Ca2SbO3(OH)3 (Cm) was studied in r²SCAN, where its magnetic moment per atom equals 0.0 μ_B/atom.
orthorhombic PbBiO₂Br (Amm2) was studied in r²SCAN, where its magnetic moment per atom equals 0.0 μ_B/atom.
BeAl2S4 (I-4) was studied in HSE, where its magnetic moment per atom equals 0.0 μ_B/atom.
orthorhombic PbB₂O₄ (Pbcn) was studied in r²SCAN, where its magnetic moment per atom equals 0.0 μ_B/atom.
cubic Sr₆PdPt (Fm3̄m) was studied in GGA-PBE, where its magnetic moment per atom equals 0.0 μ_B/atom.
orthorhombic SnTe (Cmc2₁) was studied in r2SCAN+rVV10, where its magnetic moment per atom equals 0.0 μ_B/atom.
LaBiS2I2 (Pmm2) was studied in r2SCAN+D4, where its magnetic moment per atom equals 0.0 μ_B/atom.
Within r2SCAN+rVV10, Li2SO4 (P63/m) is found to have a magnetic moment per atom of 0.0 μ_B/atom.